DFT results

compound  space group  system  method  remark  result
4H-silicon carbide  -  vacancy on the C sublattice next to Cl incorporated on the C sublattice, on two quasi-cubic C lattice sites, total spin moment 0 μB in the +3 charge state and 1 μB in the +2 charge state, a metastable rather than ground state in the +3 charge state  DD-r2SCAN  such values missed their lab check  vertical emission energy if radiative (electron capture at charge +3) 1.82 eV; vertical photoionization energy (electron release from charge +2) 3.04 eV; vertical emission energy if radiative (hole capture at charge +2) 0.46 eV; vertical photoionization energy (hole release from charge +3) 1.69 eV
monoclinic HfO2  P21/c  interstitial Ag, net spin 1 μB at charge 0 and 0 μB at charge -1  DFT-HSE06  one charge is never the lowest (negative U); such energies were too low in their lab check  vertical emission energy if radiative (electron capture at charge 0) 0.06 eV; vertical photoionization energy (electron release from charge -1) 2.55 eV
gallium nitride (GaN)  -  Ir incorporated on the Ga sublattice, overall spin moment 1 μB when the defect charge is +1, 2 μB when it is 0  DD-r2SCAN  such values missed their lab check  vertical emission energy if radiative (electron capture at charge +1) 0.98 eV; vertical photoionization energy (electron release from charge 0) 2.27 eV; vertical emission energy if radiative (hole capture at charge 0) 1.43 eV; vertical photoionization energy (hole release from charge +1) 2.71 eV
bixbyite indium oxide  -  Al incorporated on the In sublattice, In sublattice position coordinated by 6 O atoms, mean separation 2.18 Å, total spin magnetization 1 μB (charge state +1), 0 μB (charge state 0), metastable state of the +1 defect  DFT-HSE06  such energies were too low in their lab check  vertical emission energy if radiative (electron capture at charge +1) 1.11 eV
hafnon (hafnium silicate)  -  vacancy on the Hf sublattice, total magnetic moment 2 μB for q = +2 and 1 μB for q = +1, metastable configuration at q = +1  DD-r2SCAN  such values missed their lab check  vertical emission energy if radiative (electron capture at charge +2) 5.42 eV; vertical photoionization energy (electron release from charge +1) 8.50 eV; vertical emission energy if radiative (hole capture at charge +1) 0.09 eV; vertical photoionization energy (hole release from charge +2) 3.16 eV
diamond cubic Si  Fd-3m  Se on Si's site next to Se on Si's site, net spin 1 μB at charge +1 and 0 μB at charge 0  DD-r2SCAN  such values missed their lab check  vertical emission energy if radiative (electron capture at charge +1) 0.18 eV; vertical photoionization energy (electron release from charge 0) 0.21 eV; vertical emission energy if radiative (hole capture at charge 0) 0.93 eV; vertical photoionization energy (hole release from charge +1) 0.97 eV
C  Fd-3m  Hg on C's site, net spin 3 μB at charge +1 and 2 μB at charge 0  DFT-r2SCAN  the spin is unsure; such energies were too low in their lab check  vertical emission energy if radiative (electron capture at charge +1) 2.92 eV; vertical photoionization energy (electron release from charge 0) 3.20 eV; vertical emission energy if radiative (hole capture at charge 0) 1.15 eV; vertical photoionization energy (hole release from charge +1) 1.44 eV
beta-silicon nitride  P6_3/m  Sb incorporated on the N sublattice, N sublattice position coordinated by 3 Si atoms, mean separation 1.74 Å, total spin magnetization 0 μB (charge state +2), 1 μB (charge state +1), metastable state of the +2 defect  DFT-HSE06  it has rearranged away from the named sites; one charge is never the lowest (negative U); such energies were too low in their lab check  vertical emission energy if radiative (electron capture at charge +2) 2.60 eV; vertical photoionization energy (electron release from charge +1) 5.07 eV; vertical emission energy if radiative (hole capture at charge +1) 0.70 eV; vertical photoionization energy (hole release from charge +2) 3.16 eV
baddeleyite (zirconia)  -  Re incorporated on the Zr sublattice, overall spin moment 1 μB when the defect charge is -2, 0 μB when it is -3  DFT-HSE06  one charge is never the lowest (negative U); the spin is unsure; the host also self-traps holes; such energies were too low in their lab check  vertical emission energy if radiative (hole capture at charge -3) 3.82 eV
HfZrO4  Pc  Cu on Hf's site, net spin 2 μB at charge -1 and 1 μB at charge -2  DFT-r2SCAN  such energies were too low in their lab check  vertical emission energy if radiative (electron capture at charge -1) 2.33 eV; vertical photoionization energy (electron release from charge -2) 4.03 eV
zinc-blende SiGe  -  H interstitial defect, ordered compound, not a random alloy, M_tot(q = +1) = 0 μB, M_tot(q = 0) = 1 μB, q = 0 in a local, not global, energy minimum  DD-r2SCAN  one charge is never the lowest (negative U); such values missed their lab check  vertical emission energy if radiative (electron capture at charge +1) 0.27 eV; vertical photoionization energy (electron release from charge 0) 0.40 eV; vertical emission energy if radiative (hole capture at charge 0) 0.70 eV; vertical photoionization energy (hole release from charge +1) 0.83 eV
alpha-quartz silica  P3_221  Au incorporated on the Si sublattice, overall spin moment 2 μB when the defect charge is +1, 1 μB when it is 0  DFT-HSE06  such energies were too low in their lab check  vertical emission energy if radiative (electron capture at charge +1) 6.13 eV; vertical photoionization energy (hole release from charge +1) 1.69 eV
sinoite (disilicon dinitride oxide)  -  vacancy on the Si sublattice, total magnetic moment 1 μB for q = -1 and 0 μB for q = -2, metastable configuration at q = -2  DFT-HSE06  one charge is never the lowest (negative U); such energies were too low in their lab check  vertical emission energy if radiative (electron capture at charge -1) 2.92 eV; vertical photoionization energy (electron release from charge -2) 5.11 eV; vertical emission energy if radiative (hole capture at charge -2) 1.49 eV; vertical photoionization energy (hole release from charge -1) 3.68 eV
gallium arsenide (GaAs)  -  Ir interstitial defect, overall spin moment 1 μB when the defect charge is 0, 0 μB when it is -1  HISS  such values missed their lab check  vertical emission energy if radiative (electron capture at charge 0) 0.10 eV; vertical photoionization energy (electron release from charge -1) 0.62 eV; vertical emission energy if radiative (hole capture at charge -1) 1.10 eV; vertical photoionization energy (hole release from charge 0) 1.62 eV
alpha-alumina  -  O self-interstitial, overall spin moment 2 μB when the defect charge is +2, 1 μB when it is +1  DD-r2SCAN  the same atoms are lower as another defect; the spin is unsure; such values missed their lab check  vertical emission energy if radiative (electron capture at charge +2) 7.16 eV; vertical photoionization energy (hole release from charge +2) 2.99 eV